DFT results

## (11-20)-oriented KTiPBr surface (space group R3m), 5.7 Å film
PET-OMat-S (machine-learned potential) results
remark: doubtful: the cells may differ in a second way, such as a distortion that only some of them made, so their differences needn't come from the stated change
specific surface energy: 0.2 J m-2

## InGaSe2 (space group P6_3mc), 2D form, 4 layers
PBE+D3(BJ) results
remark: doubtful
electron affinity (EA): 5.1 eV

## nickel(II) metavanadate (space group C2/m), 2D form, 1 layer
rev-vdW-DF2 results
E_vac − E_VBM: 6.5 eV

## Co3NiSi8 (space group Pmmm), Ga substituting for Si (next to 4 Co), 1 in 16
DFT (r2SCAN) results
ΔE_sub: 0.7 eV

## (100)-oriented In2GaAs3 surface (space group Imm2), 8.4 Å film
PBE+D3 results
electron affinity (EA): 3.9 eV

## (010)-oriented GeSiO4 surface (space group Cmmm), 15.3 Å film
HSE06@PBE results
electron affinity (EA): 4.9 eV

## (001)-oriented PtSnS surface (space group P2_13), 9.2 Å film
DFT (PBE) results
E_vac − E_VBM: 5.2 eV

## (100)-oriented Zn6SeTe5 surface (space group C2), 6.4 Å film
HSE06@PBE results
calculated band-gap energy: 2.3 eV

## Bi2Sb2Se3Te3 (space group Pm), 2D form, 1 layer
HSE06@PBE results
calculated band-gap energy: 1.2 eV

## Li2GaAlO4 (space group C222_1)
DFT (PBEsol) results
Voigt–Reuss–Hill shear modulus: 44.31 GPa
isotropic Young's modulus in the Voigt–Reuss–Hill (VRH) scheme: 114.6 GPa

## Mg3Au (space group P6_3/mmc), Cd_Mg (11-fold site), under -0.8% of biaxial strain in the (0001) plane, 1 in 24
PET-OMAD-S (machine-learned potential) results
ΔE_sub: 0.0 eV

## (0001)-oriented Cu3Ga surface (space group P6_3/mmc), 8.5 Å film
DFT (PBE) results
specific surface energy: 1.1 J m-2

## Sn2GeCSi4O16 (space group C2)
DFT (PBE) results
energy relative to the composition-weighted average of SnGeSi2O8 and SnCSi2O8 in their C2 forms: -3.486 meV per atom

## Fe2Ni3 (space group Immm)
DFT (PBE) results
magnetization M: 1.4 μB/atom
lab value: Fe0.4Ni0.6 (alloy, Fm-3m): saturation moment per atom 1.45 μB

## CdSnAs2 (space group R-3m), (11-20) surface, 4.0 Å film
DFT (PBEsol) results
specific surface energy: 0.4 J m-2

## In2AlGaTe4 (space group P3m1)
r2SCAN+rVV10 results
remark: doubtful: it includes the strain energy of another functional's geometry
formation energy: -0.4 eV/atom

## Sc6MgCdC2 (space group Fm-3m), Sn_Mg, 1 in 4
DFT (PBE) results
remark: doubtful: it includes the strain energy of another functional's geometry
ΔE_sub: -2.8 eV

## Rh3Co2Al5 (space group C2/m)
DFT (PBE) results
density of states within about 0.2 eV of the Fermi energy: 0.365 states/eV per atom

## ZrTi2C3 (space group Immm)
DFT (PBE) results
formation energy: -0.8 eV/atom

## (110)-oriented chalcopyrite zinc tin antimonide surface, 6.7 Å film
rev-vdW-DF2 results
workfunction: 4.7 eV

## PtNiAl2 (space group Pmn21), (100) surface, 6.2 Å film
DFT (r2SCAN) results
remark: doubtful: it includes the strain energy of another functional's geometry
specific surface energy: 1.7 J m-2

## Pb3ZrHf2O9 (space group Cm)
DFT (PBE) results
V/N: 15 Å^3/atom

## In3Ga2AlN6 (space group Cm), Hg_Ga (site 1 of 2), 1 in 6
DFT (r2SCAN) results
ΔE_sub: 4.7 eV

## A15 niobium-three-tin
LAK results
remark: doubtful: the average over energy may be far from the value at the Fermi level itself, and can even change the other way
density of states within about 0.4 eV of the Fermi energy: 1.071 states/eV per atom

## (001)-oriented MnP-type platinum monogermanide surface, 9.1 Å film
AM05 results
workfunction: 4.6 eV

## Ga4AlP2As3 (space group R3m)
AM05 results
remark: doubtful: it includes the strain energy of another functional's geometry
formation energy: -0.4 eV/atom

## 1T-platinum(IV) selenide, 2D form, 3 layers
MS2 results
E_vac − E_VBM: 4.8 eV

## Al6SiGe (space group P-6m2)
PBE+D3(BJ) results
V/N: 16 Å^3/atom

## MoC (space group P63/mmc), (10-10) surface, 10.0 Å film
DFT (PBEsol) results
workfunction: 4.6 eV
lab value: MoC (phase not stated): work function 3.8 eV

## (110)-oriented zinc monoselenide surface, 6.0 Å film
DFT (LDA) results
E_vac − E_VBM: 5.9 eV
lab value: ionisation energy 6.82 eV ((110) face, photothreshold)

## Pt2GeSi, slab cut parallel to the (100) plane, about 10 Å thick ({110} on the underlying tetragonal axes)
DFT (PBEsol) results
remark: doubtful
workfunction: 4.9 eV

## WSSe, neutral W_S in a sheet, 36-atom cell
DFT (PBEsol) results
remark: doubtful
E_vac − E_VBM: 4.2 eV